DFT results

Task: estimate the r2SCAN+rVV10 result for the reaction MoCl5 → MoCl4* + Cl* at a full inhibitor layer of methanesulfonic acid (bound by MeSO3H → CH3SO3* + ½ H2; 5.9 per nm²) on clean Mo(110) (lateral cell area: 1.54 nm²) (remark: the inhibitors move aside, over an unknown barrier).
Answer: Bader net atomic charge of the reacting Cl at the saddle point -0.64 e

Q: What does r2SCAN+rVV10 give for the ligand transfer Cl* + Hacac → acac* + HCl, which hands acac to a top Mg atom (originally bonded to 5 Cl) on MgCl2(10-14) (1.56 nm² cell) (remark: the saddle may be that of another motion)?
A: The QTAIM charge of the reacting Cl atom in the transition state is -0.34 e, the QTAIM charge of the reacting H atom in the transition state is 0.34 e and the QTAIM charge of the reacting O atom in the transition state is -1.33 e.

Task: estimate the r2SCAN+rVV10 result for the reaction WCl5 → WCl4* + Cl* at a full inhibitor layer of bis(dimethylamino)dimethylsilane (bound by SiMe2(NMe2)2 → SiC4H12N* + C2H6N*; 1.3 per nm²) on clean W(110) (lateral cell area: 1.48 nm²).
Answer: Bader net atomic charge of the reacting Cl at the saddle point -0.62 e

Q: What does r2SCAN+rVV10 give for the etch step *RuCl3 + *Cl → RuCl4(g) (the Ru is an adatom, and takes Cl from the terrace) on Ru(0001) with 4.0 Cl/nm² on the terrace (lateral cell area of 1.01 nm²) (remark: the saddle may be that of another motion)?
A: The QTAIM charge of the reacting Cl atom in the transition state is -0.50 e.

Task: estimate the r2SCAN+rVV10 result for the etch step *Rh + *Cl → RhCl(g) (the Rh is an adatom, and takes Cl from the terrace) on Rh(111) with 1.0 Cl/nm² on the terrace (lateral cell area of 0.99 nm²) (remark: its electronic state is in doubt; r2SCAN+rVV10's magnetism here may be an artefact).
Answer: QTAIM charge of the reacting Cl atom in the transition state -0.48 e

Task: estimate the r2SCAN+rVV10 result for the etch step *PtCl + *Cl → PtCl2(g) (the Pt is an adatom, and takes Cl from the terrace) on Pt(111) with 0.9 Cl/nm² on the terrace (lateral cell area of 1.07 nm²) (remark: its electronic state is in doubt; the saddle may be that of another motion).
Answer: QTAIM charge of the reacting Cl atom in the transition state -0.35 e